Computed values

hydroxylated monoclinic HfO2(-111), with 2.3 terminal OH and 2.3 bridging OH per nm², surface O atom (bonded to 2 Hf, and to C of the adsorbate; 0.6 Å below the adsorbate-free surface's top heavy atom) beside intact adsorbed hexafluorobutadiene, coverage 0.76 per nm² by r²SCAN+rVV10 (remark: a bond of the surface opens) → shortest bond length O-Hf 2.13 Å, longest bond length O-Hf 2.26 Å, bond length O-C (to the adsorbate) 1.34 Å